First-principles data

formula, system, theory, remark, Zn 1s BE shift (initial state only) vs. mean Zn BE of the defect-free film [eV], "Zn 1s binding energy shift without final-state effects, relative to the same atom in the absence of the defect [eV]"
amorphous InGaZnO4 of low density (4.75 g/cm³), "Zn atom (bonded to 4 O; 2.68 Å from the defect) at interstitial H (charge -1; as a hydroxyl; nearest metals Ga at 2.4 Å, In at 2.5 Å, Zn at 2.7 Å, In at 2.9 Å and In at 3.0 Å)", DFT (r2SCAN), "not checked against measurements; a learned potential made the glass; metals trap two of the electrons, and in HSE06 such forms are almost never as stable as charge +1; without the cell's charged background, about 0.2 eV higher per unit of positive charge; with the core hole its sign may differ", -0.29, -0.43